Computed values

Formula  System  Theory  Remark  Result
RhF₂ adsorbate on the RhAl(110) slab with mixed Al–Rh termination and a pre-existing Cl adlayer of 3.0 atoms/nm²  surface cell area 1.01 nm²  RPBE//rev-vdW-DF2  the same calculation in rev-vdW-DF2 missed its lab check on clean surfaces  formation energy w.r.t. Rh(s) + HF(g) + H₂(g) 0.12 eV; coverage-induced change in adsorption energy from the clean surface (positive if weaker) 0.06 eV
F_O in amorphous Ga-Zn oxide (Ga:Zn = 1:5)  mean over 5 sites with 3 Zn around the defect's anion, Fermi level at the conduction band minimum, against ½F2 and ½O2  HSE06  a learned potential made the glass; not checked against measurements  E_form, charge state +1 -0.56 eV
Ti(HCl)CpNCl2 adsorbed on N/Ti-terminated TiN(100)  -  r2SCAN+rVV10//rev-vdW-DF2  the same calculation in rev-vdW-DF2 missed its lab check; some starts fell apart, so it may be short-lived  formation energy relative to Ti(s), CH₄(g), HCl(g), NH₃(g) and H₂(g) -0.03 eV
CH₂CHCH₂-precovered Mo(321) (2.7 CH₂CHCH₂ per nm²) with adsorbed CH₃O  surface cell area 1.11 nm²  rev-vdW-DF2  this method missed its lab check on clean surfaces; the layer rearranges into a higher form than its reference, and a lower one may exist  formation energy relative to CH₄(g), H₂O(g) and H₂(g) -0.58 eV; coverage-induced change in adsorption energy from the clean surface (positive if weaker) 0.24 eV
CHC adsorbed on Ru/Si-terminated CsCl-type RuSi(110) precovered with 14.4 Si per nm²  surface cell area 0.97 nm²  optB88-vdW//rev-vdW-DF2  the same calculation in rev-vdW-DF2 missed its lab check on clean surfaces; an adsorbed state may be short-lived  energy of formation from CH₄(g) and H₂(g) 3.00 eV; coverage-induced change in adsorption energy from the clean surface (positive if weaker) -0.30 eV
oxygen vacancy (V_O) in the vicinity of the HfO₂/GaN(0001) interface  interface 2 between GaN (N face, (000-1)) and amorphous HfO₂, 1.5 Å into the HfO₂, 3 Hf nearest neighbours, E_F at VBM (GaN), with respect to O₂ molecules  r2SCAN  one site in one model; a nearby site is lower; a lower state of another sort isn't counted; the defect moves or rebonds away from this site; a lower structure may be missing; not checked against measurements  E_form(q = +2) 4.77 eV
CH₂C(CH₂)N* on NiSi(010) (Ni/Si termination, cell with b < a < c)  -  rev-vdW-DF2  this method missed its lab check  formation energy relative to CH₄(g), NH₃(g) and H₂(g) 2.20 eV
O vacancy near the interface of Hf₀.₅Zr₀.₅O₂/SiO₂ on the Si(001) substrate  1.7 Å into the amorphous Hf0.5Zr0.5O2 from interface 2, the first interface of SiO2 with Hf0.5Zr0.5O2, at a site bonded to 3 Hf, Fermi level at the VBM of Si, against O2 molecules  r2SCAN  one site in one model; not converged with the cell's size; a lower structure may be missing; not checked against measurements  E_form(q = +2) 5.25 eV
IrF on Al/Ir-terminated IrAl(110) with 15.6 preadsorbed Al atoms/nm²  surface cell area 1.02 nm²  RPBE//rev-vdW-DF2  the same calculation in rev-vdW-DF2 missed its lab check on clean surfaces  formation energy w.r.t. Ir(s) + HF(g) + H₂(g) -0.90 eV; coverage-induced change in adsorption energy from the clean surface (positive if weaker) -1.76 eV
PF₃-precovered Rh(111) (3.0 PF₃ per nm²) with adsorbed COOH  surface cell area 1.01 nm²  RPBE//rev-vdW-DF2  the same calculation in rev-vdW-DF2 missed its lab check on clean surfaces  formation energy relative to H₂O(g), CH₄(g) and H₂(g) 2.04 eV; coverage-induced change in adsorption energy from the clean surface (positive if weaker) 0.03 eV
atomic H adsorbed on Si-terminated CoSi2(111) precovered with 2.7 Me-amd per nm²  1.49 nm² cell, Me-amd: N,N'-dimethylacetamidinate  optB88-vdW//rev-vdW-DF2  the same calculation in rev-vdW-DF2 missed its lab check on clean surfaces; the layer rearranges into a lower form than its reference  reaction energy of formation from gaseous H₂ -0.26 eV
N substituting for O near the a-HfO₂/a-In₃GaZn₂O₈ interface  2.6 Å into the amorphous In3GaZn2O8 from interface 1, at a site bonded to 3 In + 1 Zn, Fermi level at the VBM of amorphous In3GaZn2O8, against N2 molecules and O2 molecules  r2SCAN  one site in one model; not checked against measurements  E_form(q = 0) 4.91 eV; E_form(q = -1) 5.47 eV
interstitial H near the interface of SiO2 on Ge(001)  1.0 Å into the amorphous SiO2 from interface 2, bonded to 1 O at charge +1, bonded to 1 O at charge -1, Fermi level at the VBM of Ge, against H2 molecules  HISS  one site in one model; not checked against measurements  E_form(q = +1) 0.08 eV
ScBr2 adsorbed on Sc/Si-terminated ScSi(010) (axes c < a < b)  -  rev-vdW-DF2  this method missed its lab check  formation energy w.r.t. Sc(s) + HBr(g) + H₂(g) -5.18 eV
BH₂ on Ir(111) in the presence of preadsorbed acac (1.9 ligands/nm²)  1.61 nm² cell, acac: acetylacetonate  optB88-vdW//rev-vdW-DF2  the same calculation in rev-vdW-DF2 missed its lab check on clean surfaces  energy of formation from BH₃(g) and H₂(g) -1.94 eV
Ga substituting for Si near the a-SiO₂/a-InGaZnO₄ interface  0.1 Å into the amorphous SiO2 from interface 1, at a site bonded to 4 O, Fermi level at the VBM of amorphous InGaZnO4, against α-Ga and Si  HISS  one site in one model; a hybrid's energy for a metal is a doubtful reference; not checked against measurements  E_form(q = 0) 5.29 eV; E_form(q = -1) 6.77 eV
near-interfacial O_i defect in an a-Al₂O₃/a-SiO₂ stack  depth 0.1 Å in amorphous SiO₂ measured from interface 2, bonds to 1 Al and 1 O in the +1 charge state and to 3 Al in the -2 state, Fermi energy at the VBM of a-Al₂O₃, referenced to molecular O₂  HISS  one site in one model; not checked against measurements  E_form(q = 0) 0.81 eV; E_form(q = -1) 3.57 eV; E_form(q = -2) 5.25 eV
a Si vacancy near the interface of HfO2 on Si(001)  4.6 Å into the Si from interface 2, the lower (001) face of Si against HfO2, at a site bonded to 4 Si, Fermi level at the VBM of Si, against Si  HISS  one site in one model; a nearby site is lower; a lower state of another sort isn't counted; the defect moves or rebonds away from this site; not converged with the cell's size; not checked against measurements  E_form(q = -1) 5.05 eV
interstitial H near the interface of SiO2 on Si(110)  0.3 Å into the Si from interface 1, bonded to 1 Si at charge +1, bonded to 1 Si at charge -1, Fermi level at the VBM of Si, against H2 molecules  r2SCAN  one site in one model; its rebonding leaves an atom further out short of a bond; not checked against measurements  E_form(q = 0) 1.40 eV
H atom adsorbed on the mixed Co/Si-terminated CoSi(100) surface with 15.4 H/nm² preadsorbed  surface cell area 1.56 nm²  rev-vdW-DF2  this method missed its lab check on clean surfaces  reaction energy of formation from gaseous H₂ -0.04 eV
chlorine-on-oxygen substitutional defect in amorphous indium-gallium-zinc oxide (In:Ga:Zn molar ratio of 3:1:1)  O site with O–In bonds of 2.06, 2.06 and 2.17 Å before defect formation, ε_F at the CBM, μ = ½E(Cl₂) and ½E(O₂)  HISS  a learned potential made the glass; not checked against measurements; one site in one model  E_form, charge state +1 0.84 eV
Ga substituting for Si near the Si₃N₄/GaN interfaces on both polar faces  2.6 Å into the amorphous Si3N4 from interface 1, the Ga face, (0001), of GaN against Si3N4, at a site bonded to 4 N, Fermi level at the VBM of GaN, against α-Ga and Si  HISS  one site in one model; the defect moves or rebonds away from this site; a hybrid's energy for a metal is a doubtful reference; not checked against measurements  E_form(q = 0) 3.99 eV; E_form(q = -1) 5.14 eV
Ta(cyclo[CCHCHCHCH])(CO)4 adsorbed on N-terminated ε-TaN(10-11)  -  optB88-vdW//rev-vdW-DF2  the same calculation in rev-vdW-DF2 missed its lab check; an adsorbate's ring lies on the surface, and has nearly left its metal; some starts fell apart, so it may be short-lived  formation energy (reference phases: Ta(s), CH₄(g), H₂O(g), H₂(g)) 8.22 eV
single H atom on CoAl(110) (Al/Co termination) with 3.3 preadsorbed N(CH₃)₂ per nm²  surface cell area 0.91 nm²  RPBE//rev-vdW-DF2  the same calculation in rev-vdW-DF2 missed its lab check on clean surfaces  reaction energy of formation from gaseous H₂ -0.60 eV; coverage-induced change in adsorption energy from the clean surface (positive if weaker) 0.00 eV